Computed values

CsZnBi (space group P4/nmm) | Meep, on r2SCAN+rVV10 | wire-grid polarizer extinction ratio at 193 nm: 5.0 dB | optical transmission through the wire-grid polarizer (WGP) at 193 nm: 21 %
Ti7Sn3H2 (space group Cmmm), gap: HSE06, wavelength: 193, period: 100, width: 30, height: 150 | Meep, on PBEsol | wire-grid polarizer extinction ratio at 193 nm: 21.5 dB | optical transmission through the wire-grid polarizer (WGP) at 193 nm: 31 %
GaGeO3 (space group P-31m) | Meep, on r2SCAN with the gap of HSE06 | wire-grid polarizer extinction ratio at 193 nm: 12.5 dB | optical transmission through the wire-grid polarizer (WGP) at 193 nm: 49 %
NaV3O7 (space group Pmmn), gap: HSE06, wavelength: 193, period: 100, width: 30, height: 150 | an index that was given by hand (remark: with an index that was given by hand) | wire-grid polarizer extinction ratio at 193 nm: 25.8 dB | optical transmission through the wire-grid polarizer (WGP) at 193 nm: 31 % | n_film(193 nm): 1.95 | k_film(193 nm): 1.00
Ni2V2O7 (space group P21/c) | Meep, on r2SCAN with the gap of HSE06 | wire-grid polarizer extinction ratio at 193 nm: 37.4 dB | optical transmission through the wire-grid polarizer (WGP) at 193 nm: 24 %
SrZnSb2 (space group Pnma) | Meep, on r2SCAN+rVV10 | wire-grid polarizer extinction ratio at 193 nm: 9.7 dB | optical transmission through the wire-grid polarizer (WGP) at 193 nm: 27 %
DyAs (space group Fm-3m) | Meep, on r2SCAN | wire-grid polarizer extinction ratio at 193 nm: 21.6 dB | optical transmission through the wire-grid polarizer (WGP) at 193 nm: 31 %
AlSiTe (space group R-3m) | Meep, on r2SCAN with the gap of HSE06 | wire-grid polarizer extinction ratio at 193 nm: 18.3 dB | optical transmission through the wire-grid polarizer (WGP) at 193 nm: 37 %
La2InN (space group Cmcm) | Meep, on r2SCAN | wire-grid polarizer extinction ratio at 193 nm: 14.0 dB | optical transmission through the wire-grid polarizer (WGP) at 193 nm: 25 %
Sc2(SO4)3 (space group R-3c) | Meep, on r2SCAN with the gap of HSE06 | wire-grid polarizer extinction ratio at 193 nm: 0.1 dB | optical transmission through the wire-grid polarizer (WGP) at 193 nm: 95 %
Hg3(AsO4)2 (space group R-3m) | Meep, on r2SCAN with the gap of HSE06 | wire-grid polarizer extinction ratio at 193 nm: 15.5 dB | optical transmission through the wire-grid polarizer (WGP) at 193 nm: 43 %
Sc3InO2 (space group Pmmn) | Meep, on r2SCAN | wire-grid polarizer extinction ratio at 193 nm: 10.0 dB | optical transmission through the wire-grid polarizer (WGP) at 193 nm: 23 %